Calculated properties

tetragonal PbTa2 (No. 139), -2.4% (110) biaxial strain | PBEsol+SOC | electronic density of states near the Fermi level (within about 0.2 eV): 0.414 states/eV per atom | mean carrier speed at the Fermi energy: 4.534 10⁵ m/s